Computed values

With r²SCAN-D4//ωB97X-D3(BJ), we obtain for the gas-phase protolysis Zn(CH3)2 + HCl → Zn(CH3)Cl + CH4 an enthalpy change of the reaction at 298 K of -160.7 kJ mol⁻¹.
Calculations on a nearest-neighbor Fᵢ–Cl_C pair in 4H-carborundum (4H polytype, charge +2, on the C site with 4 Si at 1.89 Å, atom: Si with 1 F at 1.83 Å, 3 C at 1.85 to 1.86 Å and 1 Cl at 2.49 Å, 1.8 Å from the defect) with r2SCAN yield a ground-state Bader charge of Si of 2.74 e and a Si Bader charge variation ΔQ with respect to the perfect lattice of 0.01 e.
With HSE06, we obtain for the point defect Fᵢ in wurtzite gallium mononitride in P6₃mc (lowest-energy configuration for each charge state) (remark: not checked against measurements) a relaxation volume for q = -1, EF at the VBM of 8.3 Å3, a V_rel (q = -1, EF = CBM) of 2.2 Å3, a change in formation energy per unit tensile biaxial strain in the (001) plane for charge state -1 with the Fermi level at the valence band maximum of -131 meV/% and a ∂E_form/∂ε for [100] uniaxial loading with free lateral relaxation, tensile strain positive, charge -1, Fermi energy at the VBM of -44 meV/%.
With ωB97M-V//r²SCAN+rVV10 with a CCSD(T) cluster correction, we obtain for the etch step (*Si)3SiH + H2O(g) + NH3(g) → (*Si)3Si(OH) + H2(g) + NH3(g) (H2O replacing H, with NH3 as the proton's relay) on Si(111), with one H on each top Si atom (1.15 nm² cell) (remark: not checked against measurements) a total adsorption energy of both molecules before reaction, negative if bound of -0.52 eV, a reaction energy from the separated reactants to the separated products of -0.53 eV, an energy of the adsorbed product state with respect to the separated reactants of -0.76 eV and a ΔE_des for both gaseous products of 0.24 eV.
With r2SCAN, we obtain for an In atom (bonded to 6 O; 3.69 Å from the defect) at an O vacancy holding one H (charge -1; as H on metal; the missing O was bonded to 3 In; nearest metals In at 1.5 Å, In at 2.1 Å, In at 2.4 Å, Zn at 2.4 Å and In at 3.6 Å) in In-Zn-O in the amorphous phase (In:Zn at. ratio 2:1) (remark: not checked against measurements; a learned potential made the glass; it may ionize in a larger cell; metals trap two of the electrons, and in HSE06 such forms are almost never as stable as charge +1; includes a lasting rearrangement of the glass; without the cell's charged background, about 0.2 eV higher per unit of positive charge; with the core hole its sign may differ) an initial-state contribution to the In 1s binding energy shift from the average over In atoms in the defect-free film of -0.11 eV and an initial-state In 1s core-level binding energy shift relative to the same atom in the defect-free structure of -0.08 eV.
Calculations on the reaction O-H* + HfBr4 → O-HfBr3* + HBr (first ligand exchange) on α-phase Al₂O₃(0001) surface after hydroxylation, with an areal density of bridging OH of 15.3 nm⁻² (in-plane supercell area 1.37 nm²) with r²SCAN+rVV10 yield a TS distance between the H and Br atoms that become bonded of 1.59 angstrom, a TS distance between the Hf and O atoms that become bonded of 1.99 angstrom, a d(O–H) at the TS (bond cleaved) of 1.48 angstrom, a d(Hf–Br) at the TS (bond cleaved) of 3.65 angstrom and a lower bound on the imaginary frequency of the transition state of 379 1/cm.
Calculations on gaseous Cr(acac)⁻ (septet, anion of: (acetylacetonato)chromium) with ωB97X-D3(BJ) yield a vibrational zero-point energy of 3.033 eV.
With PBEsol ΔSCF on r²SCAN+rVV10 geometries, we obtain for a C atom (bonded to N and 2 C; 3.2 Å above the adsorbate-free surface's top heavy atom) of intact adsorbed benzotriazole on pristine NiAl(110) (surface coverage 1.08 nm⁻²) (remark: its lab check passed, but had no case like this) a C 1s binding energy (referenced to the Fermi level, calibrated to one measured line) of 286.02 eV.